Simulation summary

We ran HSE06 on r2SCAN geometries on an O atom (bonded to 2 In, 1 Ga and 1 Zn; 2.83 Å from the defect) at an O vacancy (charge 0; the missing O was bonded to 1 In, 2 Ga and 1 Zn; nearest metals Zn at 1.7 Å, Ga at 1.8 Å, Ga at 1.9 Å, In at 2.5 Å and Zn at 3.7 Å) in amorphous InGaZnO4 with a low mass density of 5.24 g cm⁻³ (remark: such values missed their lab check; a learned potential made the glass) and found that its C_Q(¹⁷O) is 3.92 MHz.